Relaxed structures from a DFT study of interstitial H at the Zn core of the 30° Shockley partial in ZnTe (F-43m)

They can include metastable forms and reference structures, such as a clean host or a free molecule. Learned potentials proposed many of the starting structures, and made any amorphous part.

The defect in the perfect supercell (HTe288Zn288, charge +1), relaxed in r2SCAN:
577
Lattice="22.469 -21.184 0 22.469 21.184 0 0 0 17.2967" pbc="T T T"
Te 22.472 -18.535 0.003
Zn 24.968 -17.656 0.004
Te 17.476 -15.003 0.003
Te 24.962 -15.008 0.004
Zn 19.972 -14.121 0.003
Zn 27.456 -14.132 0.006
Te 12.484 -11.475 0.003
Te 19.97 -11.474 0.003
Te 27.448 -11.481 0.005
Zn 14.979 -10.591 0.003
Zn 22.464 -10.591 0.004
Zn 29.937 -10.61 0.021
Te 29.903 -7.953 0.018
Te 14.979 -7.944 0.003
Te 22.462 -7.944 0.003
Zn 9.99 -7.062 0.003
Zn 17.474 -7.061 0.003
Zn 24.951 -7.057 0.006
Te 9.99 -4.414 0.003
Te 17.476 -4.413 0.003
Te 24.961 -4.411 0.003
Te 32.453 -4.395 0.004
Te 39.96 -4.406 0.006
Zn 5.002 -3.531 0.003
Zn 12.486 -3.533 0.003
Zn 19.97 -3.53 0.003
Zn 27.451 -3.523 0.008
Zn 34.952 -3.515 0.046
Te 4.998 -0.883 0.003
Te 12.485 -0.884 0.003
Te 19.973 -0.882 0.003
Te 27.46 -0.879 0.003
Te 34.954 -0.877 0.003
Te 42.45 -0.878 0.004
Zn 0.011 0.003 0.004
Zn 7.495 -0.005 0.003
Zn 14.981 -0.004 0.003
Zn 22.467 0.001 0.003
Zn 29.953 0.007 0.005
Zn 37.455 0.01 0.009
Te 7.492 2.645 0.004
Te 14.982 2.646 0.003
Te 22.47 2.649 0.003
Te 29.959 2.65 0.003
Te 37.45 2.653 0.004
Zn 9.988 3.52 0.004
Zn 17.479 3.524 0.004
Zn 24.966 3.532 0.003
Zn 32.455 3.534 0.003
Zn 39.949 3.535 0.004
Te 9.987 6.173 0.005
Te 17.481 6.175 0.005
Te 24.968 6.179 0.003
Te 32.457 6.179 0.003
Zn 12.487 7.037 0.007
Zn 19.98 7.057 0.003
Zn 27.465 7.062 0.003
Zn 34.953 7.063 0.003
Te 12.49 9.701 0.016
Te 19.982 9.708 0.005
Te 27.465 9.709 0.003
Zn 22.482 10.592 0.004
Zn 29.963 10.592 0.003
Te 22.48 13.241 0.004
Te 29.963 13.239 0.003
Zn 17.545 14.132 0.027
Zn 24.979 14.124 0.003
Te 24.973 16.771 0.003
Zn 19.996 17.663 0.004
Zn 32.349 -7.011 0.141
Te 15.029 13.223 0.06
Zn 21.225 -17.651 2.166
Te 21.22 -15.005 2.165
Te 28.709 -15.008 2.166
Zn 16.228 -14.12 2.166
Zn 23.715 -14.124 2.167
Te 16.227 -11.474 2.165
Te 23.711 -11.476 2.166
Te 31.202 -11.48 2.17
Zn 11.236 -10.592 2.165
Zn 18.722 -10.591 2.165
Zn 26.203 -10.595 2.171
Te 11.237 -7.945 2.164
Te 18.721 -7.944 2.165
Te 26.192 -7.946 2.171
Te 33.709 -7.948 2.178
Zn 13.732 -7.062 2.164
Zn 21.215 -7.059 2.166
Zn 28.672 -7.052 2.195
Zn 36.194 -7.027 2.196
Te 6.247 -4.414 2.165
Te 13.733 -4.414 2.165
Te 21.219 -4.412 2.165
Te 28.706 -4.409 2.167
Te 36.214 -4.397 2.18
Zn 8.743 -3.533 2.165
Zn 16.228 -3.532 2.165
Zn 23.712 -3.527 2.167
Zn 31.195 -3.515 2.179
Zn 38.719 -3.516 2.171
Te 1.255 -0.881 2.166
Te 8.742 -0.884 2.165
Te 16.229 -0.883 2.165
Te 23.716 -0.881 2.165
Te 31.206 -0.875 2.166
Te 38.703 -0.875 2.167
Zn 3.752 0 2.165
Zn 11.238 -0.005 2.165
Zn 18.724 -0.002 2.165
Zn 26.21 0.004 2.166
Zn 33.702 0.009 2.169
Zn 41.204 0.007 2.166
Te 3.747 2.648 2.165
Te 11.237 2.645 2.166
Te 18.726 2.648 2.166
Te 26.214 2.65 2.165
Te 33.705 2.651 2.165
Te 41.196 2.651 2.166
Zn 6.243 3.525 2.166
Zn 13.733 3.521 2.166
Zn 21.222 3.53 2.165
Zn 28.709 3.534 2.165
Zn 36.202 3.536 2.167
Te 13.735 6.174 2.169
Te 21.224 6.179 2.166
Te 28.712 6.18 2.165
Te 36.201 6.181 2.165
Zn 8.735 7.049 2.168
Zn 16.232 7.053 2.166
Zn 23.722 7.061 2.165
Zn 31.208 7.063 2.165
Te 16.233 9.708 2.168
Te 23.723 9.709 2.166
Te 31.209 9.709 2.165
Zn 11.222 10.579 2.177
Zn 18.737 10.587 2.166
Zn 26.221 10.593 2.165
Te 18.752 13.237 2.184
Te 26.221 13.24 2.165
Zn 21.25 14.129 2.17
Zn 28.718 14.122 2.165
Te 21.231 16.774 2.167
Zn 23.731 17.657 2.166
Te 22.472 -18.535 4.327
Zn 24.969 -17.654 4.327
Te 17.476 -15.004 4.327
Te 24.965 -15.005 4.327
Zn 19.972 -14.121 4.328
Zn 27.46 -14.126 4.328
Te 12.484 -11.474 4.327
Te 19.97 -11.474 4.327
Te 27.459 -11.476 4.328
Zn 14.979 -10.591 4.327
Zn 22.463 -10.591 4.329
Zn 29.949 -10.593 4.333
Te 14.979 -7.944 4.327
Te 22.46 -7.944 4.329
Te 29.955 -7.944 4.329
Zn 9.991 -7.062 4.327
Zn 17.473 -7.061 4.327
Zn 24.95 -7.057 4.335
Zn 32.445 -7.053 4.341
Te 9.99 -4.414 4.327
Te 17.476 -4.413 4.327
Te 24.962 -4.411 4.328
Te 32.455 -4.409 4.329
Te 39.955 -4.409 4.33
Zn 5.002 -3.531 4.327
Zn 12.486 -3.533 4.327
Zn 19.97 -3.529 4.327
Zn 27.453 -3.523 4.33
Zn 34.947 -3.515 4.341
Te 4.998 -0.883 4.327
Te 12.486 -0.884 4.327
Te 19.973 -0.882 4.327
Te 27.46 -0.879 4.327
Te 34.954 -0.875 4.329
Te 42.447 -0.88 4.327
Zn 0.008 0.003 4.327
Zn 7.495 -0.003 4.327
Zn 14.981 -0.003 4.327
Zn 22.467 0.002 4.327
Zn 29.954 0.007 4.33
Zn 37.453 0.008 4.33
Te 7.492 2.647 4.327
Te 14.982 2.647 4.328
Te 22.47 2.649 4.327
Te 29.959 2.651 4.327
Te 37.451 2.652 4.327
Zn 9.988 3.524 4.328
Zn 17.478 3.528 4.327
Zn 24.966 3.532 4.327
Zn 32.455 3.535 4.327
Zn 39.948 3.535 4.328
Te 9.987 6.176 4.328
Te 17.479 6.179 4.328
Te 24.968 6.179 4.327
Te 32.456 6.18 4.327
Zn 12.482 7.053 4.329
Zn 19.977 7.058 4.328
Zn 27.465 7.062 4.327
Zn 34.953 7.064 4.327
Te 12.483 9.707 4.329
Te 19.977 9.708 4.329
Te 27.466 9.709 4.327
Zn 14.979 10.589 4.33
Zn 22.477 10.591 4.328
Zn 29.963 10.592 4.327
Te 14.985 13.241 4.329
Te 22.482 13.24 4.332
Te 29.964 13.239 4.327
Zn 17.486 14.13 4.332
Zn 24.98 14.124 4.329
Te 24.973 16.771 4.327
Zn 19.986 17.659 4.329
Zn 21.225 -17.651 6.489
Te 21.221 -15.004 6.489
Te 28.71 -15.007 6.489
Zn 16.228 -14.12 6.489
Zn 23.717 -14.123 6.489
Te 16.227 -11.474 6.489
Te 23.715 -11.475 6.489
Te 31.205 -11.477 6.489
Zn 11.237 -10.591 6.489
Zn 18.721 -10.591 6.489
Zn 26.207 -10.591 6.489
Te 11.237 -7.944 6.489
Te 18.719 -7.944 6.489
Te 26.209 -7.943 6.489
Te 33.706 -7.945 6.489
Zn 13.732 -7.062 6.489
Zn 21.211 -7.059 6.489
Zn 28.701 -7.057 6.489
Zn 36.2 -7.055 6.489
Te 6.247 -4.414 6.489
Te 13.733 -4.414 6.489
Te 21.219 -4.412 6.489
Te 28.707 -4.411 6.489
Te 36.206 -4.41 6.489
Zn 8.744 -3.532 6.489
Zn 16.228 -3.532 6.489
Zn 23.712 -3.526 6.489
Zn 31.198 -3.522 6.489
Zn 38.704 -3.521 6.489
Te 1.254 -0.882 6.489
Te 8.742 -0.884 6.489
Te 16.229 -0.883 6.489
Te 23.716 -0.88 6.489
Te 31.207 -0.879 6.489
Te 38.702 -0.878 6.489
Zn 3.751 0 6.489
Zn 11.238 -0.004 6.489
Zn 18.724 -0.001 6.489
Zn 26.21 0.005 6.489
Zn 33.701 0.01 6.489
Zn 41.201 0.006 6.489
Te 3.747 2.648 6.489
Te 11.237 2.646 6.489
Te 18.726 2.649 6.489
Te 26.214 2.651 6.489
Te 33.704 2.653 6.489
Te 41.196 2.651 6.489
Zn 6.243 3.527 6.489
Zn 13.732 3.526 6.489
Zn 21.222 3.53 6.489
Zn 28.709 3.535 6.489
Zn 36.202 3.536 6.489
Te 13.733 6.178 6.489
Te 21.224 6.178 6.489
Te 28.712 6.18 6.489
Te 36.201 6.181 6.489
Zn 8.735 7.056 6.489
Zn 16.229 7.058 6.489
Zn 23.721 7.061 6.489
Zn 31.209 7.063 6.489
Te 16.23 9.711 6.489
Te 23.722 9.709 6.489
Te 31.209 9.709 6.489
Zn 11.228 10.589 6.489
Zn 18.73 10.592 6.489
Zn 26.22 10.592 6.489
Te 18.73 13.241 6.489
Te 26.224 13.239 6.489
Zn 21.231 14.126 6.489
Zn 28.72 14.123 6.489
Te 21.229 16.773 6.489
Zn 23.729 17.656 6.489
Zn 27.46 -14.126 8.65
Zn 22.463 -10.591 8.649
Zn 29.949 -10.593 8.645
Te 22.46 -7.944 8.649
Te 29.955 -7.944 8.649
Zn 24.95 -7.057 8.643
Zn 32.445 -7.053 8.637
Te 32.455 -4.409 8.649
Te 39.955 -4.409 8.648
Zn 27.454 -3.523 8.648
Zn 34.947 -3.515 8.637
Te 34.954 -0.875 8.649
Zn 29.954 0.007 8.648
Zn 37.453 0.008 8.648
Te 9.987 6.176 8.65
Te 17.479 6.179 8.65
Zn 12.482 7.053 8.649
Te 12.483 9.707 8.649
Te 19.977 9.708 8.649
Zn 14.979 10.589 8.649
Te 14.985 13.241 8.649
Te 22.482 13.24 8.646
Zn 17.486 14.13 8.646
Zn 24.98 14.124 8.649
Zn 19.986 17.66 8.649
Te 22.472 -18.535 8.651
Zn 24.969 -17.654 8.651
Te 17.476 -15.004 8.651
Te 24.965 -15.005 8.651
Zn 19.972 -14.121 8.65
Te 12.484 -11.474 8.651
Te 19.97 -11.474 8.651
Te 27.459 -11.476 8.65
Zn 14.979 -10.591 8.651
Te 14.979 -7.944 8.651
Zn 9.991 -7.062 8.651
Zn 17.473 -7.061 8.652
Te 9.99 -4.414 8.651
Te 17.476 -4.413 8.651
Te 24.962 -4.411 8.65
Zn 5.002 -3.531 8.651
Zn 12.486 -3.533 8.651
Zn 19.97 -3.529 8.651
Te 4.998 -0.883 8.651
Te 12.486 -0.884 8.651
Te 19.973 -0.882 8.651
Te 27.46 -0.879 8.651
Te 42.447 -0.88 8.65
Zn 0.008 0.003 8.651
Zn 7.495 -0.003 8.651
Zn 14.981 -0.003 8.651
Zn 22.467 0.002 8.651
Te 7.492 2.647 8.651
Te 14.982 2.647 8.65
Te 22.47 2.649 8.651
Te 29.959 2.651 8.651
Te 37.451 2.652 8.651
Zn 9.988 3.524 8.65
Zn 17.478 3.528 8.651
Zn 24.966 3.532 8.651
Zn 32.455 3.535 8.651
Zn 39.948 3.535 8.65
Te 24.968 6.179 8.651
Te 32.456 6.18 8.651
Zn 19.977 7.058 8.65
Zn 27.465 7.062 8.651
Zn 34.953 7.064 8.651
Te 27.466 9.709 8.651
Zn 22.477 10.591 8.65
Zn 29.963 10.592 8.651
Te 29.964 13.239 8.651
Te 24.973 16.771 8.65
Zn 21.225 -17.651 10.812
Te 21.22 -15.005 10.813
Te 28.709 -15.008 10.812
Zn 16.229 -14.12 10.813
Zn 23.715 -14.124 10.812
Te 16.227 -11.474 10.813
Te 23.711 -11.476 10.812
Te 31.202 -11.48 10.809
Zn 11.236 -10.592 10.813
Zn 18.722 -10.591 10.813
Zn 26.203 -10.594 10.807
Te 11.237 -7.945 10.814
Te 18.721 -7.944 10.813
Te 26.193 -7.946 10.807
Te 33.709 -7.948 10.8
Zn 13.732 -7.062 10.814
Zn 21.215 -7.059 10.812
Zn 28.672 -7.052 10.784
Zn 36.194 -7.027 10.783
Te 6.247 -4.414 10.813
Te 13.733 -4.414 10.813
Te 21.219 -4.412 10.813
Te 28.706 -4.409 10.811
Te 36.214 -4.397 10.797
Zn 8.743 -3.533 10.813
Zn 16.228 -3.532 10.813
Zn 23.712 -3.527 10.812
Zn 31.195 -3.515 10.798
Zn 38.719 -3.516 10.806
Te 1.255 -0.881 10.812
Te 8.742 -0.884 10.813
Te 16.229 -0.883 10.813
Te 23.716 -0.881 10.813
Te 31.206 -0.875 10.812
Te 38.703 -0.875 10.811
Zn 3.752 0 10.813
Zn 11.238 -0.005 10.813
Zn 18.724 -0.002 10.813
Zn 26.21 0.004 10.812
Zn 33.702 0.009 10.809
Zn 41.204 0.008 10.812
Te 3.747 2.648 10.813
Te 11.237 2.645 10.812
Te 18.726 2.648 10.812
Te 26.214 2.65 10.813
Te 33.705 2.651 10.813
Te 41.196 2.652 10.813
Zn 6.243 3.525 10.812
Zn 13.733 3.521 10.812
Zn 21.222 3.53 10.813
Zn 28.71 3.534 10.813
Zn 36.202 3.536 10.811
Te 13.735 6.174 10.809
Te 21.224 6.179 10.812
Te 28.712 6.18 10.813
Te 36.201 6.181 10.813
Zn 8.735 7.049 10.81
Zn 16.232 7.053 10.812
Zn 23.722 7.061 10.813
Zn 31.208 7.063 10.813
Te 16.233 9.708 10.81
Te 23.723 9.709 10.812
Te 31.209 9.709 10.813
Zn 11.222 10.579 10.801
Zn 18.736 10.587 10.812
Zn 26.221 10.593 10.813
Te 18.752 13.238 10.794
Te 26.22 13.24 10.813
Zn 21.25 14.129 10.808
Zn 28.718 14.122 10.813
Te 21.231 16.774 10.811
Zn 23.731 17.657 10.812
Zn 32.35 -7.011 12.837
Zn 34.952 -3.515 12.931
Te 15.029 13.222 12.918
Te 22.472 -18.535 12.975
Zn 24.968 -17.656 12.974
Te 17.476 -15.003 12.975
Te 24.962 -15.007 12.975
Zn 19.972 -14.121 12.975
Zn 27.456 -14.132 12.972
Te 12.484 -11.475 12.975
Te 19.97 -11.474 12.975
Te 27.448 -11.481 12.973
Zn 14.979 -10.591 12.975
Zn 22.464 -10.591 12.974
Zn 29.937 -10.61 12.958
Te 29.903 -7.953 12.96
Te 14.979 -7.944 12.975
Te 22.462 -7.944 12.975
Zn 9.99 -7.062 12.975
Zn 17.474 -7.061 12.975
Zn 24.951 -7.057 12.972
Te 9.99 -4.414 12.975
Te 17.476 -4.413 12.975
Te 24.961 -4.411 12.975
Te 32.453 -4.395 12.974
Te 39.96 -4.406 12.972
Zn 5.002 -3.531 12.975
Zn 12.486 -3.533 12.975
Zn 19.97 -3.53 12.975
Zn 27.451 -3.523 12.97
Te 4.998 -0.883 12.975
Te 12.485 -0.884 12.975
Te 19.973 -0.882 12.975
Te 27.46 -0.879 12.975
Te 34.954 -0.877 12.975
Te 42.45 -0.878 12.974
Zn 0.011 0.003 12.974
Zn 7.495 -0.005 12.975
Zn 14.981 -0.004 12.975
Zn 22.467 0.001 12.975
Zn 29.953 0.007 12.973
Zn 37.455 0.011 12.969
Te 7.492 2.645 12.975
Te 14.982 2.646 12.975
Te 22.47 2.649 12.975
Te 29.959 2.65 12.976
Te 37.45 2.653 12.974
Zn 9.988 3.52 12.974
Zn 17.479 3.524 12.974
Zn 24.966 3.532 12.975
Zn 32.455 3.534 12.975
Zn 39.949 3.535 12.974
Te 9.987 6.173 12.973
Te 17.481 6.175 12.972
Te 24.968 6.179 12.975
Te 32.457 6.179 12.976
Zn 12.487 7.037 12.972
Zn 19.98 7.057 12.975
Zn 27.465 7.062 12.975
Zn 34.953 7.063 12.975
Te 12.49 9.701 12.962
Te 19.982 9.708 12.973
Te 27.465 9.709 12.975
Zn 15 10.55 12.988
Zn 22.482 10.592 12.974
Zn 29.963 10.592 12.975
Te 22.48 13.241 12.974
Te 29.963 13.239 12.975
Zn 17.545 14.133 12.951
Zn 24.979 14.124 12.975
Te 24.973 16.771 12.975
Zn 19.996 17.663 12.974
Zn 21.229 -17.648 15.137
Te 21.221 -15.002 15.137
Te 28.696 -15.02 15.137
Zn 16.228 -14.121 15.137
Zn 23.716 -14.123 15.137
Te 16.227 -11.475 15.137
Te 23.712 -11.475 15.137
Te 31.161 -11.51 15.137
Zn 11.236 -10.592 15.137
Zn 18.722 -10.591 15.137
Zn 26.203 -10.594 15.137
Te 33.335 -8.074 15.137
Te 11.237 -7.945 15.137
Te 18.721 -7.944 15.137
Te 26.197 -7.945 15.137
H 34.923 -7.51 15.139
Zn 13.732 -7.062 15.137
Zn 21.214 -7.06 15.137
Zn 28.677 -7.048 15.137
Zn 36.826 -6.84 15.137
Te 6.246 -4.414 15.137
Te 13.733 -4.414 15.137
Te 21.219 -4.412 15.137
Te 28.701 -4.408 15.137
Te 36.217 -4.337 15.137
Zn 8.743 -3.533 15.137
Zn 16.228 -3.532 15.137
Zn 23.712 -3.527 15.137
Zn 31.186 -3.518 15.137
Zn 38.751 -3.48 15.137
Te 1.253 -0.883 15.137
Te 8.741 -0.884 15.137
Te 16.229 -0.883 15.137
Te 23.716 -0.881 15.137
Te 31.205 -0.878 15.137
Te 38.712 -0.852 15.137
Zn 3.751 -0.004 15.137
Zn 11.237 -0.006 15.137
Zn 18.725 -0.002 15.137
Zn 26.209 0.004 15.137
Zn 33.7 0.007 15.137
Zn 41.217 0.017 15.137
Te 3.743 2.643 15.137
Te 11.236 2.645 15.137
Te 18.726 2.648 15.137
Te 26.214 2.65 15.137
Te 33.705 2.649 15.137
Te 41.199 2.658 15.137
Zn 6.239 3.515 15.137
Zn 13.733 3.52 15.137
Zn 21.223 3.529 15.137
Zn 28.709 3.534 15.137
Zn 36.202 3.535 15.137
Te 13.734 6.174 15.137
Te 21.224 6.178 15.137
Te 28.712 6.18 15.137
Te 36.201 6.18 15.137
Zn 8.722 7.015 15.137
Zn 16.236 7.038 15.137
Zn 23.722 7.061 15.137
Zn 31.208 7.063 15.137
Te 16.251 9.696 15.137
Te 23.723 9.709 15.137
Te 31.209 9.709 15.137
Zn 11.211 10.413 15.137
Zn 18.752 10.591 15.137
Zn 26.221 10.592 15.137
Te 18.74 13.241 15.137
Te 26.221 13.24 15.137
Zn 21.245 14.128 15.137
Zn 28.718 14.123 15.137
Te 21.231 16.773 15.137
Zn 23.732 17.656 15.137
Zn 15 10.55 17.287
